Simulation summary

| crystal | symmetry | case | theory | remark | result | experimental value |
|---|---|---|---|---|---|---|
| InSbTe₃ | No. 160 | - | PBE+D3(BJ) | - | formation energy from the elements -0.19 eV per atom | - |
| InAl2N3 | Cmc21 | - | MACE-MPA-0 (machine-learned potential) | - | formation energy from the elements -0.92 eV per atom | - |
| TaW₃Mo₂ | No. 8 | - | optB88-vdW | doubtful: it includes the strain energy of another functional's geometry | formation energy from the elements -0.07 eV per atom | - |
| KCNS | Pbcm | Ca substituting for K, 12.5% Ca | DFT-r2SCAN | - | unit-cell edge length a 6.617 Å; cell parameter along the b axis 6.554 Å; lattice constant c 7.436 Å; average distance from the dopant site to its 4 nearest neighbors 2.514 Å; change in average atomic volume -3.496 % | - |
| Ta₂VC₃ | No. 139 | - | DFT-r2SCAN | - | unit-cell edge length a 3.098 Å; lattice constant c 13.22 Å | - |
| MgCdIn₄O₈ | No. 216 | - | MACE-MPA-0+D3(BJ) (machine-learned potential) | - | formation energy from the elements -1.87 eV per atom | - |
| (010) MgCoF₄ surface | No. 65 | d_slab = 13.2 Å | DFT-PBEsol | - | average nearest-neighbour interatomic distance 1.978 Å; film thickness measured between the outermost atomic centers 12.64 Å; closest atom–atom distance 1.918 Å | - |
| beta-nickel diarsenide | - | - | DFT-r2SCAN | - | DOS near E_F (about ±0.2 eV) 0.373 states/eV per atom | - |
| silver | - | (001) film, thickness ~8 Å, Pt replacing the outermost Ag atoms | DFT-PBE | - | work function Φ 5.73 eV | - |
| ScSbSe₂Te | No. 160 | sheet, 1L | DFT (LDA) | doubtful: it includes the strain energy of another functional's geometry | formation energy from the elements -0.78 eV per atom | - |
| TiSnTaS6 | R3 | - | DFT (LDA) | - | DOS near E_F (about ±0.2 eV) 0.201 states/eV per atom | - |
| BiSb₃Se₃Te₃ | No. 6 | - | HSE06@PBE | doubtful: the gap is so narrow that the bands may be crossed or inverted | theoretical minimum vertical band gap 0.135 eV | - |
| YScTaNbO₈ | No. 5 | - | SevenNet-0 (machine-learned potential) | - | formation energy from the elements -3.14 eV per atom | - |
| La2CuAl7 | P4mm | - | r2SCAN+rVV10 | - | DOS near E_F (about ±0.4 eV) 0.359 states/eV per atom | - |
| MgZnO2 | R3m | (11-20) surface, 4.9 Å film | DFT-r2SCAN | doubtful: it includes the strain energy of another functional's geometry | surface formation energy 1.33 J m-2 | - |
| Ga | Cmce | (001) surface, 9.0 Å film | rSCAN | - | work function Φ 4.28 eV | Ga (orthorhombic, Cmce): work function 4.2 eV |